With PBEsol, we obtain for rock-salt SiC (under uniaxial strain of +3.6% in the [111] direction, other dimensions fixed) a lowest optical phonon at the zone centre (negative if imaginary) of 375.8 cm⁻¹.